Q: What does DFT (r2SCAN) give for t-ZrO<sub>2</sub> (shear strain of +2.25% between the [001] and [110] directions)?
A: The E<sub>strain</sub> is 0.548 meV per atom and the shear stress component is 0.677 GPa.

Q: What does MACE-MPA-0 (machine-learned potential) give for TaTiAl<sub>10</sub> [R-3, no. 148] ((11-20)-plane biaxial strain: -1.5%, cell clamped out of plane)?
A: The E<sub>strain</sub> is 6.985 meV per atom and the average in-plane stress (tensile positive) is -4.967 GPa.

Task: estimate the MACE-MPA-0 (machine-learned potential) result for CrAl<sub>3</sub> [I4/mmm, no. 139] (uniaxial strain ε = +1% along [001]) (remark: not the ground state).
Answer: E<sub>strain</sub> 0.585 meV per atom and tension-positive uniaxial stress 1.266 GPa

Q: What does DFT (r2SCAN) give for WMoO<sub>6</sub> [R3m, no. 160] (under biaxial strain of -0.5% in the (0001) plane)?
A: The E<sub>strain</sub> is 0.641 meV per atom and the average in-plane stress (tensile positive) is -1.202 GPa.

Task: estimate the DFT (PBEsol) result for HfFe<sub>5</sub> [F-43m, no. 216] (under biaxial strain of -1% in the (001) plane).
Answer: E<sub>strain</sub> 2.325 meV per atom and average in-plane stress (tensile positive) -2.996 GPa

Q: What does DFT (PBEsol) give for Hg2Zn3S2Te3 [R3m] (-1.5% uniaxial strain along [1-100])?
A: The E<sub>strain</sub> is 0.809 meV per atom and the tension-positive uniaxial stress is -0.696 GPa.

Q: What does vdW-DF3-opt1 give for Hf<sub>2</sub>Ge [I4/mcm, no. 140] (uniaxial strain ε = -1.5% along [110])?
A: The E<sub>strain</sub> is 3.171 meV per atom and the tension-positive uniaxial stress is -3.344 GPa.

Task: estimate the DFT (PBEsol) result for Th3P4-type Hf<sub>3</sub>N<sub>4</sub> (under biaxial strain of +1.5% in the (110) plane).
Answer: E<sub>strain</sub> 6.813 meV per atom and average in-plane stress (tensile positive) 6.619 GPa

Task: estimate the PET-MAD-S 1.6 (machine-learned potential) result for Sr<sub>6</sub>AlInO<sub>2</sub> [Fm-3m, no. 225] (under biaxial strain of +0.75% in the (001) plane).
Answer: E<sub>strain</sub> 0.752 meV per atom and average in-plane stress (tensile positive) 0.560 GPa

Q: What does DFT (PBEsol) give for inverse perovskite Ca<sub>3</sub>SnO (uniaxial strain ε = +1.5% along [111])?
A: The E<sub>strain</sub> is 1.780 meV per atom and the tension-positive uniaxial stress is 1.825 GPa.

Task: estimate the PET-OMat-S (machine-learned potential) result for MnAl6 [Cmcm] (-2.4% uniaxial strain along [010]).
Answer: E<sub>strain</sub> 4.207 meV per atom and tension-positive uniaxial stress -3.630 GPa

Q: What does r²SCAN+D3(BJ) give for PF<sub>3</sub> [Ama2, no. 40] (under biaxial strain of +1.5% in the (100) plane)?
A: The E<sub>strain</sub> is -0.409 meV per atom and the average in-plane stress (tensile positive) is 0.303 GPa.

Q: What does PET-MAD-S 1.6 (machine-learned potential) give for Ba<sub>2</sub>NiPtRu<sub>2</sub>Ge<sub>4</sub> [P-4m2, no. 115] (under biaxial strain of +1.5% in the (001) plane)?
A: The E<sub>strain</sub> is 3.366 meV per atom and the average in-plane stress (tensile positive) is 1.633 GPa.

Task: estimate the DFT (PBEsol) result for MgSiO<sub>3</sub> post-perovskite (uniaxial strain ε = +1.2% along [100]).
Answer: E<sub>strain</sub> 1.917 meV per atom and tension-positive uniaxial stress 6.640 GPa

Task: estimate the MEAM (force field) result for face-centered cubic Ni (+1.5% uniaxial deformation along [111], cell otherwise fixed).
Answer: E<sub>strain</sub> 2.688 meV per atom and tension-positive uniaxial stress 5.167 GPa

Q: What does PET-OMAD-S (machine-learned potential) give for HfZr<sub>7</sub> [Immm, no. 71] (under biaxial strain of -1.2% in the (100) plane)?
A: The E<sub>strain</sub> is 3.455 meV per atom and the average in-plane stress (tensile positive) is -2.093 GPa.

Task: estimate the SevenNet-l3i5 (machine-learned potential) result for epsilon-Co<sub>3</sub>N (under biaxial strain of +1.6% in the (10-10) plane).
Answer: E<sub>strain</sub> 2.701 meV per atom and average in-plane stress (tensile positive) 2.848 GPa

Q: What does r²SCAN+rVV10 give for hexagonal MoTe<sub>2</sub> (shear strain of +2.25% between the [1-100] and [0001] directions)?
A: The E<sub>strain</sub> is 0.732 meV per atom and the shear stress component is 0.394 GPa.

Q: What does MACE-MPA-0 (machine-learned potential) give for NiPt<sub>6</sub>In [P4/mmm, no. 123] ((100)-plane biaxial strain: +2%, cell clamped out of plane)?
A: The E<sub>strain</sub> is 15.77 meV per atom and the average in-plane stress (tensile positive) is 7.658 GPa.

Task: estimate the DFT (r2SCAN) result for BaSrTi<sub>2</sub>O<sub>6</sub> [P4/mmm, no. 123] (under biaxial strain of -0.8% in the (001) plane).
Answer: E<sub>strain</sub> 2.056 meV per atom and average in-plane stress (tensile positive) -3.081 GPa

Task: estimate the PET-OMAD-S (machine-learned potential) result for 3C-SiC [F-43m] (+2% biaxial strain in the (111) plane, other dimensions held).
Answer: E<sub>strain</sub> 14.17 meV per atom and average in-plane stress (tensile positive) 10.51 GPa

Q: What does PET-OMat-S (machine-learned potential) give for Pt<sub>4</sub>GeTe<sub>5</sub> [R-3m, no. 166] ((11-20)-plane biaxial strain: +2.4%, cell clamped out of plane)?
A: The E<sub>strain</sub> is 14.30 meV per atom and the average in-plane stress (tensile positive) is 3.966 GPa.

Task: estimate the DFT (PBEsol) result for LaMnNP [P4/nmm, no. 129] (under biaxial strain of +1.5% in the (001) plane).
Answer: E<sub>strain</sub> 5.767 meV per atom and average in-plane stress (tensile positive) 4.069 GPa

Q: What does PET-OMAD-S (machine-learned potential) give for Sn<sub>6</sub>TeSe [Pmm2, no. 25] (under biaxial strain of -0.8% in the (010) plane)?
A: The E<sub>strain</sub> is 1.607 meV per atom and the average in-plane stress (tensile positive) is -1.188 GPa.